Calculated properties

PBE gives K3Ta2NbO9 in P4/mmm (remark: doubtful) a hole eff. mass (directional harmonic avg.) of 1.488 mₑ.
PBE predicts that Cs4AlNbBr12 in R-3m has a ΔEf of -1.5 eV per atom.